Calculated properties

decomposition of surface-bound SiCl$_{4}$ to surface-bound SiCl$_{3}$ and chlorine adatom on Mo(321)
functional: harmonic transition-state theory on optB88-vdW//rev-vdW-DF2
remark: the same calculation in rev-vdW-DF2 missed its lab check on barriers; further bonds break past the saddle
log₁₀ of the forward rate constant k$_{f}$ (s⁻¹) at 200 °C: 13.0
log₁₀ of the forward rate constant k$_{f}$ (s⁻¹) at 300 °C: 13.0
log₁₀ of the forward rate constant k$_{f}$ (s⁻¹) at 400 °C: 13.0
300 °C reverse rate constant per site at unit coverages, log10(k/s⁻¹): -7.5
log10 γ at 300 °C, γ = reaction probability per gas-surface collision: 0.0

Ir(C$_{2}$H$_{4}$)_ad → Ir_ad + C$_{2}$H$_{4}$_ad on Zn/Ir(111) (9.7 preadsorbed Zn atoms/nm²), in-plane cell area 1.03 nm²
functional: harmonic transition-state theory on RPBE//rev-vdW-DF2
remark: the surface itself rearranges; only an estimate, as no saddle converged
log₁₀ of the forward rate constant k$_{f}$ (s⁻¹) at 200 °C: -4.3
log₁₀ of the forward rate constant k$_{f}$ (s⁻¹) at 300 °C: -1.3
log₁₀ of the forward rate constant k$_{f}$ (s⁻¹) at 400 °C: 0.8
300 °C reverse rate constant per site at unit coverages, log10(k/s⁻¹): 11.6

dissociation of Rh(hfac)(CO)* into Rh(CO)* and hfac* on Rh(111), hfac: hexafluoroacetylacetonate
functional: harmonic transition-state theory on r²SCAN+rVV10//rev-vdW-DF2
remark: the same calculation in rev-vdW-DF2 missed its lab check on barriers; the slab's lower magnetic state isn't used
log₁₀ of the forward rate constant k$_{f}$ (s⁻¹) at 200 °C: 6.5
log₁₀ of the forward rate constant k$_{f}$ (s⁻¹) at 300 °C: 7.6
log₁₀ of the forward rate constant k$_{f}$ (s⁻¹) at 400 °C: 8.3
300 °C reverse rate constant per site at unit coverages, log10(k/s⁻¹): 8.6

reaction cyclo[C(CH2CH3)CH(O)CHCHCHCH]* → PhEt* + O* on Ru(10-15), PhEt: ethylbenzene
functional: harmonic transition-state theory on rev-vdW-DF2
remark: this method missed its lab check on barriers
log₁₀ of the forward rate constant k$_{f}$ (s⁻¹) at 200 °C: 11.7
log₁₀ of the forward rate constant k$_{f}$ (s⁻¹) at 300 °C: 12.0
log₁₀ of the forward rate constant k$_{f}$ (s⁻¹) at 400 °C: 12.3
300 °C reverse rate constant per site at unit coverages, log10(k/s⁻¹): -2.2

surface reaction CHOH_ads → CH_ads + OH_ads over Cu(111)
functional: harmonic transition-state theory on rev-vdW-DF2
remark: this method missed its lab check on barriers
log₁₀ of the forward rate constant k$_{f}$ (s⁻¹) at 200 °C: 3.0
log₁₀ of the forward rate constant k$_{f}$ (s⁻¹) at 300 °C: 4.7
log₁₀ of the forward rate constant k$_{f}$ (s⁻¹) at 400 °C: 5.9
300 °C reverse rate constant per site at unit coverages, log10(k/s⁻¹): 3.5

the reaction Ta(NH)I4* + H* → Ta(NH)I3* + HI* on N-terminated ε-TaN(10-11)
functional: harmonic transition-state theory on rev-vdW-DF2
remark: this method missed its lab check on barriers; a much lower path may exist; a reactant or product has no intact minimum
log10(k$_{f}$/s⁻¹) at 200 °C, per site at unit coverages: -16.4
log10(k$_{f}$/s⁻¹) at 300 °C, per site at unit coverages: -11.2
log10(k$_{f}$/s⁻¹) at 400 °C, per site at unit coverages: -7.4

CCN* → C2* + N* on the Si-terminated Mo$_{3}$Si(110) surface
functional: harmonic transition-state theory on RPBE//rev-vdW-DF2
log₁₀ of the forward rate constant k$_{f}$ (s⁻¹) at 200 °C: -1.0
log₁₀ of the forward rate constant k$_{f}$ (s⁻¹) at 300 °C: 1.4
log₁₀ of the forward rate constant k$_{f}$ (s⁻¹) at 400 °C: 3.1
300 °C reverse rate constant per site at unit coverages, log10(k/s⁻¹): 2.5

CH$_{3}$CNHCH$_{2}$* ⟶ CH$_{3}$CNCH$_{2}$* + H* at the Ni-terminated (100) facet of δ-phase Ni$_{2}$Si (lattice constants b < a < c)
functional: harmonic transition-state theory on RPBE//rev-vdW-DF2
log₁₀ of the forward rate constant k$_{f}$ (s⁻¹) at 200 °C: -0.3
log₁₀ of the forward rate constant k$_{f}$ (s⁻¹) at 300 °C: 2.0
log₁₀ of the forward rate constant k$_{f}$ (s⁻¹) at 400 °C: 3.7
300 °C reverse rate constant per site at unit coverages, log10(k/s⁻¹): 2.7

decomposition Al(CH$_{3}$)$_{2}$ClI* → Al(CH$_{3}$)$_{2}$Cl* + I* over Al-terminated γ-TiAl(110)
functional: harmonic transition-state theory on optB88-vdW//rev-vdW-DF2
remark: the same calculation in rev-vdW-DF2 missed its lab check on barriers
log₁₀ of the forward rate constant k$_{f}$ (s⁻¹) at 200 °C: 6.5
log₁₀ of the forward rate constant k$_{f}$ (s⁻¹) at 300 °C: 7.5
log₁₀ of the forward rate constant k$_{f}$ (s⁻¹) at 400 °C: 8.3
300 °C reverse rate constant per site at unit coverages, log10(k/s⁻¹): 7.4

the reaction acac* → CH3C(O)CHC(CH2)O* + H* on Al/Ir-terminated IrAl(110), acac: acetylacetonate
functional: harmonic transition-state theory on optB88-vdW//rev-vdW-DF2
remark: the same calculation in rev-vdW-DF2 missed its lab check on barriers
log₁₀ of the forward rate constant k$_{f}$ (s⁻¹) at 200 °C: 7.0
log₁₀ of the forward rate constant k$_{f}$ (s⁻¹) at 300 °C: 8.1
log₁₀ of the forward rate constant k$_{f}$ (s⁻¹) at 400 °C: 8.9
300 °C reverse rate constant per site at unit coverages, log10(k/s⁻¹): 3.5

reaction Ti(N(CH3)2)Cl* → TiCl* + N(CH3)2* on Al-terminated Al3Ti(110)
functional: harmonic transition-state theory on rev-vdW-DF2
remark: this method missed its lab check on barriers; the program warned about an electronic state
log₁₀ of the forward rate constant k$_{f}$ (s⁻¹) at 200 °C: 2.6
log₁₀ of the forward rate constant k$_{f}$ (s⁻¹) at 300 °C: 4.3
log₁₀ of the forward rate constant k$_{f}$ (s⁻¹) at 400 °C: 5.4
300 °C reverse rate constant per site at unit coverages, log10(k/s⁻¹): 8.5

the reaction Si2H6* + Cl* → SiH3SiH2* + HCl* on Si-terminated IrSi(011) (axes b < a < c)
functional: harmonic transition-state theory on r²SCAN+rVV10//rev-vdW-DF2
remark: the same calculation in rev-vdW-DF2 missed its lab check on barriers
log10(k$_{f}$/s⁻¹) at 200 °C, per site at unit coverages: -0.2
log10(k$_{f}$/s⁻¹) at 300 °C, per site at unit coverages: 2.0
log10(k$_{f}$/s⁻¹) at 400 °C, per site at unit coverages: 3.6